Simulation summary

- ordered GaTa0.5Nb0.5O4 [Cm, #8]: r2SCAN+D3(BJ) (remark: doubtful: it includes the strain energy of another functional's geometry) enthalpy of mixing ΔH_mix from the C2/m end members GaNbO4 and GaTaO4 0.148 meV per atom